Computed values

At the transition-state theory on rev-vdW-DF2//r2SCAN+rVV10 level, the reaction O-H* + Zr(NMe2)4 → O-Zr(NMe2)3* + HNMe2 (Zr(NMe2)4 = tetrakis(dimethylamido)zirconium) at a full inhibitor layer of acetic acid (bound by AcOH + OH* → C2H3O2* + H2O; 3.4 per nm²) on amorphous SiO2 with 4.1 OH per nm² (1.45 nm² cell, gas at 10 Pa) (remark: not checked against measurements; from a constrained structure, not a true saddle; one patch of a glass that a learned potential made; the slab has a lower form; with estimated vibrations) shows a log10 of the rate constant of the reaction from the adsorbed state in s⁻¹ (250 °C) of 2.6.
At the transition-state theory on optB88-vdW//r2SCAN+rVV10 level, the reaction [CHO2]* + MoO2Cl2 → Cl* + [CHO2]MoO2Cl at a full inhibitor layer of HCOOH (bound by HCOOH + NH2* → CHO2* + NH3; 4.3 per nm²), less one molecule per cell, on amorphous Si₃N₄ surface with 4.3 NH₂ nm⁻² and 4.3 NH nm⁻² (surface cell area 1.16 nm², p = 10 Pa) (remark: not checked against measurements; an unconfirmed saddle; its edge-sharing tetrahedra may be unusually reactive; one patch of a glass that a learned potential made; the slab has a lower form; with estimated vibrations) shows a log10 of the rate constant of the reaction from the adsorbed state in s⁻¹ (400 °C) of 0.5.
At the transition-state theory on HSE06-D3(BJ)//r2SCAN+rVV10 level, the reaction O-H* + MoCl5 → O-MoCl4* + HCl at a full inhibitor layer of CF3C2H4SH (bound by CF3C2H4SH + OH* → C3H4SF3* + H2O; 2.7 per nm²), less one molecule per cell, on a-Al₂O₃ (7.2 OH/nm²) (surface cell area 1.11 nm², p = 10 Pa) (remark: not checked against measurements; an unconfirmed saddle; its electronic state is in doubt; one patch of a glass that a learned potential made; the slab has a lower form; with estimated vibrations) shows a log10 of the rate constant of the reaction from the adsorbed state in s⁻¹ (400 °C) of 1.3.
According to transition-state theory on rev-vdW-DF2//r2SCAN+rVV10, the reaction [C2H6N]* + Hf(MeCp)2Me(OMe) → Me* + [C2H6N]Hf(MeCp)2(OMe) (Hf(MeCp)2Me(OMe) = methoxo(methyl)bis(methylcyclopentadienyl)hafnium) at a full inhibitor layer of bis(dimethylamino)dimethylsilane (bound by SiMe2(NMe2)2 → SiC4H12N* + C2H6N*; 1.3 per nm²) on bare W(110) surface (surface cell area 1.48 nm², p = 10 Pa) (remark: not checked against measurements; from a constrained structure, not a true saddle; with estimated vibrations) has a log10 of the rate constant of the reaction from the adsorbed state in s⁻¹ (250 °C) of -14.3.
At the transition-state theory on optB88-vdW//r2SCAN+rVV10 level, the reaction HfCpCl3 → Hf(C5H5)Cl2* + Cl* (HfCpCl3 = trichloro(cyclopentadienyl)hafnium) at a full inhibitor layer of acetic acid (bound by AcOH → C2H3O2* + ½ H2; 7.6 per nm²) on bare Ru(0001) surface (surface cell area 1.57 nm², p = 10 Pa) (remark: not checked against measurements; from a constrained structure, not a true saddle; the inhibitors move aside, over an unknown barrier; with estimated vibrations) shows a log10 of the rate constant of the reaction from the adsorbed state in s⁻¹ (250 °C) of -40.1.
According to transition-state theory on rev-vdW-DF2//r2SCAN+rVV10, the reaction ZnEt2 → ZnEt* + Et* (ZnEt2 = diethylzinc) on bare TiN(100) (1.16 nm² cell, gas at 10 Pa) (remark: this method missed its lab check on sticking probabilities; with estimated vibrations) has a log10 of the rate constant of the reaction from the adsorbed state in s⁻¹ (250 °C) of 2.3.
At the transition-state theory on rev-vdW-DF2//r2SCAN+rVV10 level, the reaction [C5H7O2]* + Hf(NMe2)4 → NMe2* + [C5H7O2]Hf(NMe2)3* (Hf(NMe2)4 = tetrakis(dimethylamido)hafnium) at a full inhibitor layer of acetylacetone (enol) (bound by Hacac → C5H7O2* + ½ H2; 3.3 per nm²) on bare Mo(110) surface (surface cell area 1.54 nm², p = 10 Pa) (remark: not checked against measurements; a higher saddle may lie on the way; an unconfirmed saddle; with estimated vibrations) shows a log10 of the rate constant of the reaction from the adsorbed state in s⁻¹ (250 °C) of -19.2.
At the transition-state theory on optB88-vdW//r2SCAN+rVV10 level, the reaction [C6H6N]* + MoCl5 → Cl* + [C6H6N]MoCl4* at a full inhibitor layer of aniline (bound by aniline + OH* → C6H6N* + H2O; 2.3 per nm²) on hydroxylated ZrO₂(1̄11) in the monoclinic phase, with 4.5 bridging OH/nm² (surface cell area 1.33 nm², p = 10 Pa) (remark: not checked against measurements; from a constrained structure, not a true saddle; with estimated vibrations) shows a log10 of the rate constant of the reaction from the adsorbed state in s⁻¹ (400 °C) of 8.5.
According to transition-state theory on optB88-vdW//r2SCAN+rVV10, the reaction Ru(tmm)(CO)3 → Ru(tmm)(CO)2* + CO (Ru(tmm)(CO)3 = tricarbonyl(trimethylenemethane)ruthenium) at a full inhibitor layer of (dimethylamino)trimethylsilane (bound by SiMe3(NMe2) + H* → SiC3H9* + C2H7N; 3.4 per nm²), less one molecule per cell, on amorphous TiO2 with 4.1 OH per nm² (1.46 nm² cell, gas at 10 Pa) (remark: not checked against measurements; one patch of a glass that a learned potential made; with estimated vibrations) has a log10 of the rate constant of the reaction from the adsorbed state in s⁻¹ (250 °C) of -2.6.
According to transition-state theory on optB88-vdW//r2SCAN+rVV10, the reaction Hf(NEtMe)4 → HfC12H32N4(H)* (in which the surface's O-H bond parts, with what it took from the surface in brackets; Hf(NEtMe)4 = tetrakis(ethylmethylamido)hafnium) at a full inhibitor layer of butylphosphonic acid (bound by BuPO3H2 + OH* → PC4H10O3* + H2O; 3.3 per nm²) on amorphous HfO2 with 6.7 OH per nm² (1.19 nm² cell, gas at 10 Pa) (remark: not checked against measurements; an unconfirmed saddle; one patch of a glass that a learned potential made; with estimated vibrations) has a log10 of the rate constant of the reaction from the adsorbed state in s⁻¹ (250 °C) of -5.1.
According to transition-state theory on HSE06-D3(BJ)//r2SCAN+rVV10, the reaction MoCl5 → MoCl4* + Cl* at a full inhibitor layer of butanethiol (bound by BuSH + OH* → C4H9S* + H2O; 5.7 per nm²) on wz-CoO(0001) with 5.7 bridging OH nm⁻², as a model of the native oxide on cobalt (surface cell area 1.40 nm², p = 10 Pa) (remark: not checked against measurements; a higher saddle may lie on the way; a surface atom is drawn up, over an unknown barrier; from a constrained structure, not a true saddle; its electronic state is in doubt; the top may be a constrained point on the way into the layer; with estimated vibrations) has a log10 of the rate constant of the reaction from the adsorbed state in s⁻¹ (400 °C) of -3.6.
According to transition-state theory on rev-vdW-DF2//r2SCAN+rVV10, the reaction Hf(NMe2)4 → HfC8H24N4(H2)* (in which the surface's O-H bond parts, with what it took from the surface in brackets; Hf(NMe2)4 = tetrakis(dimethylamido)hafnium) at a full inhibitor layer of (dimethylamino)trimethylsilane (bound by SiMe3(NMe2) + H* → SiC3H9* + C2H7N; 2.7 per nm²) on a-WO₃ surface (4.1 OH nm⁻²) representing the native oxide of tungsten (surface cell area 1.46 nm², p = 10 Pa) (remark: not checked against measurements; a higher saddle may lie on the way; from a constrained structure, not a true saddle; one patch of a glass that a learned potential made; with estimated vibrations) has a log10 of the rate constant of the reaction from the adsorbed state in s⁻¹ (250 °C) of -22.9.
At the transition-state theory on rev-vdW-DF2//r2SCAN+rVV10 level, the reaction Hf(NMe2)4 → Hf(NMe2)3* + NMe2* (Hf(NMe2)4 = tetrakis(dimethylamido)hafnium) at a full inhibitor layer of iodoethane (bound by EtI → C2H5* + I*; 2.7 per nm²), less one molecule per cell, on bare Cu(111) surface (surface cell area 1.48 nm², p = 10 Pa) (remark: not checked against measurements; the inhibitors move aside, over an unknown barrier; with estimated vibrations) shows a log10 of the rate constant of the reaction from the adsorbed state in s⁻¹ (250 °C) of -3.6.
At the transition-state theory on rev-vdW-DF2//r2SCAN+rVV10 level, the reaction Hf(NMe2)4 → Hf(NMe2)3* + NMe2* (Hf(NMe2)4 = tetrakis(dimethylamido)hafnium) at a full inhibitor layer of aniline (bound by aniline → aniline*; 1.8 per nm²) on bare Pt(111) surface (surface cell area 1.67 nm², p = 10 Pa) (remark: not checked against measurements; an unconfirmed saddle; the inhibitors move aside, over an unknown barrier; with estimated vibrations) shows a log10 of the rate constant of the reaction from the adsorbed state in s⁻¹ (250 °C) of -4.4.
According to transition-state theory on HSE06-D3(BJ)//r2SCAN+rVV10, the reaction SnCl4 → SnCl3* + Cl* (opening one of the surface's Si-Si bonds) on H/Si(110) (1 H on each first-layer Si) (surface cell area 1.25 nm², p = 10 Pa) (remark: r2SCAN+rVV10 missed its lab check on sticking probabilities; a lower path may exist; with estimated vibrations) has a log10 of the rate constant of the reaction from the adsorbed state in s⁻¹ (250 °C) of -9.1.
According to transition-state theory on HSE06-D3(BJ)//r2SCAN+rVV10, the reaction [C4H9S]* + Ru(tmm)(CO)3 → [C4H9S]Ru(tmm)(CO)2* + CO (Ru(tmm)(CO)3 = tricarbonyl(trimethylenemethane)ruthenium) at a full inhibitor layer of butanethiol (bound by BuSH + OH* → C4H9S* + H2O; 5.6 per nm²), less one molecule per cell, on Cu₂O(100) with 5.6 bridging OH/nm² (model of native copper oxide) (surface cell area 1.43 nm², p = 10 Pa) (remark: not checked against measurements; from a constrained structure, not a true saddle; with estimated vibrations) has a log10 of the rate constant of the reaction from the adsorbed state in s⁻¹ (250 °C) of -30.4.